Simulation summary

| formula | symmetry | functional | lowest Γ-point phonon frequency excluding acoustic modes (imaginary reported as negative) [cm⁻¹] |
|---|---|---|---|
| V3Mo8 | C2/m | SevenNet-l3i5 (machine-learned potential) | 63.56 |